At the optB88-vdW//rev-vdW-DF2 level, the reaction Al(CH3)3* + RhF6* → Al(CH3)3F* + RhF5* on Al/Rh-terminated RhAl(110) (remark: the same calculation in rev-vdW-DF2 missed its lab check; a lower minimum lies just before the saddle; further bonds break past the saddle; the top lies below the separated reactants or products) shows an E_a relative to separately adsorbed reactants of -1.20 eV. At the r2SCAN meta-GGA level, F-43m 3C-SiC with 1.56% P occupancy of the Si site (7.6×10²⁰ cm⁻³) (periodic neutral impurities, r2SCAN lattice of the undoped host, spin-orbit coupling neglected) (remark: not checked against measurements) shows a Fermi level position above the conduction band edge of the undoped host in the rigid-band approximation (RBA) at the same electron count of 0.421 eV and a Fermi-level density of states N(E_F) for the same number of electrons in rigid host bands of 2.9e+21 per eV per cm³. According to optB88-vdW//r2SCAN+rVV10, the reaction O-H* + RuCpEt(CO)2 → O-Ru(C5H5)(CO)2* + C2H6 (RuCpEt(CO)2 = dicarbonyl(cyclopentadienyl)(ethyl)ruthenium) at a full inhibitor layer of (dimethylamino)trimethylsilane (bound by SiMe3(NMe2) + H* → SiC3H9* + C2H7N; 0.7 per nm²) on SiOCH model surface of methylated a-SiO2 (2.8 Si-CH3/nm², 1.4 OH/nm²) (1.45 nm² periodic slab model) (remark: not checked against measurements; one patch of a glass that a learned potential made; the slab may have a lower form) has an energy of the adsorbed products relative to the separated reactants of -0.17 eV and a reaction energy to the fully separated products, referenced to the separated reactants of 0.20 eV. According to r2SCAN with semicore states, a Ga atom (bonded to 4 O at 1.80 to 1.92 Å) in In-Ga-Zn oxide (amorphous, 5:1:6 metal atomic ratio) (quenched, defect-free, sample ID 4) (remark: such values missed their lab check; a learned potential made the glass) has a C_Q (e²qQ/h) of ⁷¹Ga of 24.2 MHz. At the r2SCAN meta-GGA level, a complex of nitrogen on the oxygen site and a vacancy on the oxygen sublattice in α-Al2O3 (in the q = +3 charge state) shows an Al Bader charge averaged over 2 atoms located 1.9 Å from the center of the defect of 2.46 e, a Bader charge of one O atom 2.0 Å from the defect center of -1.13 e, an O Bader charge averaged over 2 atoms located 2.5 Å from the center of the defect of -1.68 e, an Al Bader charge averaged over 2 atoms located 2.7 Å from the center of the defect of 2.48 e, a Bader charge of one O atom 2.7 Å from the defect center of -1.66 e and an O Bader charge averaged over 2 atoms located 3.0 Å from the center of the defect of -1.68 e. According to B3LYP-D4/C-PCM, TS3 (aqueous Si–Sn cleavage by OH⁻, SiF3-SnH3 cluster model of SiGeSn) (3 further explicit waters, etchant at 1 mol/L, associative path; at this point: Si-O forms) has a silicon–tin separation along the bond to the leaving group of 4.984 angstrom, an imaginary-mode frequency ν_i (magnitude) of 68 cm-1, a r(Si–O, forming) of 3.236 angstrom and a bond angle between the attacking and departing groups of 57 deg. At the rev-vdW-DF2 level, Ru(dmbd)(CO) adsorbed on Ru(10-15) (dmbd: 2,3-dimethylbutadiene) shows an adsorbate net charge from Bader charge analysis of -0.53 e, a Δφ on adsorption at 1.35 nm² per adsorbate of -0.51 eV and a highest unscaled harmonic adsorbate frequency ω_max of 3078 cm-1. At the HSE06 ΔSCF on r2SCAN geometries level, a Zn atom (neighbours O at 1.93, 1.96, 2.17 and 2.38 Å; H at 1.66 Å; nearest metal In at 2.65 Å; 1.66 Å from the defect) at an O vacancy holding one H (charge -1; as H on metal; the missing O was bonded to 1 In, 1 Ga and 1 Zn; nearest metals Zn at 1.6 Å, In at 2.0 Å, Ga at 2.5 Å, Zn at 3.1 Å and Zn at 3.5 Å) in a-InGaZnO4 (cooling rate 270 K/ps) (remark: not checked against measurements; a learned potential made the glass; it may ionize in a larger cell; metals trap two of the electrons, and in HSE06 such forms are almost never as stable as charge +1; includes a lasting rearrangement of the glass; without the cell's charged background, about 0.2 eV higher per unit of positive charge) shows a Zn 2p chemical shift in binding energy, referenced to the average of all Zn sites in the defect-free film of 0.20 eV. According to optB88-vdW//r2SCAN+rVV10, the reaction Ru(tmm)(CO)3 → Ru(tmm)(CO)2* + CO* (Ru(tmm)(CO)3 = tricarbonyl(trimethylenemethane)ruthenium) at a full inhibitor layer of aniline (bound by aniline → C6H6N* + H*; 4.5 per nm²) on bare C54-TiSi2(001) (1.57 nm² cell) (remark: not checked against measurements; from a constrained structure, not a true saddle; the inhibitors move aside, over an unknown barrier; the slab has a lower form) has a ΔE_TS (vs. separated reactants) of 4.38 eV, a barrier height measured from the adsorbed state of 4.90 eV and a transition-state energy difference between the inhibited and uninhibited surfaces (inhibited − uninhibited, each at its best site) of 6.56 eV. At the r2SCAN meta-GGA level, a Zn atom (bonded to 5 O; 3.58 Å from the defect) at an O vacancy (charge 0; the missing O was bonded to 3 In and 2 Zn; nearest metals In at 1.5 Å, Zn at 2.2 Å, Zn at 2.3 Å, In at 2.6 Å and In at 2.6 Å) in amorphous In-Zn oxide (In:Zn = 1:5) (remark: such values missed their lab check; a learned potential made the glass) shows an electric quadrupole interaction constant C_Q(⁶⁷Zn) of 15.0 MHz and a quadrupole asymmetry parameter η of 0.85. According to transition-state theory on r2SCAN+rVV10, bis(tert-butylimido)bis(dimethylamido)molybdenum adsorbed on a full inhibitor layer of aniline (bound by aniline → C6H6N* + ½ H2; 2.6 per nm²), less one molecule per cell, on bare molybdenum(110) (cell footprint 1.54 nm², gas pressure set to 10 Pa) (remark: not checked against measurements; with estimated vibrations) has a log10(equilibrium coverage) of the molecularly adsorbed species at 250 °C, as a fraction of sites and with reactions neglected of -5.7. According to r2SCAN meta-GGA, orthorhombic Pca2₁ ZrO2 (stress-free, single domain, axis 1 the long one and 3 along the polarization as counted from fluorite) (remark: not checked against measurements) has an elastic tensor component C44 of 86 GPa, an elastic tensor component C55 of 84 GPa and an elastic tensor component C66 of 122 GPa. According to PBEsol ΔSCF on r2SCAN+rVV10 geometries, an F atom (bonded to W; one of 4 alike) of intact adsorbed WF6 on clean monoclinic HfO2(-111) slab (adsorption density 0.76 nm⁻²) (remark: its lab check passed, but had no case like this; at best metastable, as a reacted form is lower) has a F 1s binding energy (referenced to the vacuum level of the adsorbate-free surface, calibrated to one measured line) of 690.35 eV. At the scalar-relativistic MP2 level, a single gas-phase pair of neutral Mn and Ir atoms (lowest state found, head-on (180° c.m. scattering), c.m. energies) (remark: not checked against measurements; lacks spin-orbit coupling, which matters here) shows a minimum interatomic separation R_min in a collision at 30 eV of 1.278 angstrom and a minimum interatomic separation R_min in a collision at 100 eV of 1.062 angstrom. According to r2SCAN+rVV10//rev-vdW-DF2, *RhCl(CO)2 + *H → *Rh(CO)2 + *HCl on Rh(211) (remark: the same calculation in rev-vdW-DF2 missed its lab check; probably too high; no saddle, and the path may rise further; the slab's lower magnetic state isn't used; a reactant or product has no intact minimum) has a top of the proposed energy profile, referenced to the individually adsorbed reactants of 2.14 eV. At the LC-ωPBE-D3(BJ)/SMD//B3LYP-D4 with no outer waters level, the aqueous conversion of [Ce(H2PO4)(H2O)8]³⁺ (tricapped trigonal prismatic, singlet, ligand bound by 1 phosphoryl O, protonated at phosphoryl O ×2) to [Ce(H3PO4)(OH)(H2O)6]³⁺ (square antiprismatic, singlet, ligand bound by 1 phosphoryl O, protonated at phosphoryl O ×3) (balanced by liquid water; ligand, in any protonation state: phosphate) (remark: not checked against measurements) shows a Gibbs energy change under standard-state conditions at 25 °C of -18.5 kJ mol⁻¹.